Li2InBiTe4 [P2/m] by PET-OMAD-S (machine-learned potential) → E<sub>f</sub> -0.52 eV per atom
MnFe<sub>2</sub>CuN [P4/mmm, #123] by MACE-MPA-0 (machine-learned potential) (remark: without LO-TO splitting) → top zone-centre optical mode 604 1/cm
zirconium trisulfide [P2<sub>1</sub>/m, #11] by LDA → volume 19.5 Å³ per atom
Ga<sub>4</sub>AlAs<sub>2</sub>Bi<sub>3</sub> [Imm2, #44], in the unit cell of Ga<sub>4</sub>AlAs<sub>2</sub>Sb<sub>3</sub> by TASK → theoretical band gap 0.00 eV
RbKNaTaSe4 [I-4] by revPBE0 → theoretical band gap 3.79 eV
TaTi<sub>2</sub>S<sub>5</sub>Se [P3m1, #156] by LDA → DOS within ~0.2 eV of E<sub>F</sub> 0.584 states/eV per atom
WMo<sub>2</sub>Ru<sub>5</sub> [Fmm2, #42] by PET-OMAD-S (machine-learned potential) → incompressibility 299 GPa
CsRbTeF<sub>6</sub> [P3, #143] by PBEsol+D3(BJ) → theoretical minimum vertical band gap 4.707 eV
HfTa2W3 [Cmm2] by LDA → theoretical band gap 0.00 eV
MgIn<sub>2</sub>Se<sub>2</sub>S<sub>2</sub> [P1, #1] by PBEsol → average high-frequency dielectric constant 6.282, directionally averaged long-wavelength refractive index 2.506
beta-NaFeO2-type zinc germanium nitride, +2% uniaxial deformation along [100], cell otherwise fixed by PBEsol → strain-induced change in total energy 4.433 meV per atom, uniaxial stress σ (positive in tension) 6.209 GPa
VPd<sub>2</sub>Al [Fm-3m, #225], in the unit cell of VNi<sub>2</sub>Al by r2SCAN → DOS within ~0.2 eV of E<sub>F</sub> 0.716 states/eV per atom, avg. Fermi velocity v<sub>F</sub> 3.591 10⁵ m/s, DOS spin polarization near E<sub>F</sub> 39.80 %, largest atomic spin magnetic moment 1.728 Bohr magnetons
SrFeF6 [R-3] by AM05 → DOS spin polarization near E<sub>F</sub> -100 %, largest atomic spin magnetic moment 1.723 Bohr magnetons
tantalum diselenide [R-3m, #166] by LDA (remark: without LO-TO splitting) → top zone-centre optical mode 271 1/cm
copper selenite [P-1, #2] by rVV10 (remark: not the ground state) → lowest ω<sub>opt</sub>(Γ) (< 0 if imaginary) 83.20 1/cm
gallium nitride [Cmc2<sub>1</sub>, #36] by r2SCAN → incompressibility 196 GPa [observed: GaN (wurtzite, P63mc): bulk modulus = 195 GPa]